We ran hybrid DFT (HSE06) on chlorine substituting for oxygen in amorphous indium gallium zinc oxide (In:Ga:Zn = 3:2:1) (remark: a learned potential made the glass; not checked against measurements; some of its traps are shallow in r2SCAN, and may ionise in a larger cell) and found that its standard deviation over sites of the transition level (+1/-1) is 0.28 eV.